DFT results

According to OFR2, tetragonal Fe2Hf3Ni [No. 123] (+2% strain applied along the [100] axis) has a theoretical bandgap of 0.0 eV.
According to HISS, rhombohedral GaLa4Mg3 [No. 166] (under 3 GPa) has a minimum optical phonon frequency ω_min at the Γ point (imaginary modes negative) of 68.38 1/cm.
At the SevenNet-0 (machine-learned potential) level, Hf4PtCu [P4/mmm] shows a Voigt–Reuss–Hill shear modulus of 25.50 GPa, an E_VRH of 72.03 GPa, an elastic constant C11 of 169.6 GPa, an elastic constant C12 of 125.8 GPa, an elastic constant C13 of 120.0 GPa and an elastic constant C33 of 163.5 GPa.
At the HSE06 hybrid DFT level, tetragonal GaScZr [No. 129] shows an average DOS within approximately ±0.2 eV of the Fermi level of 0.611 states/eV per atom.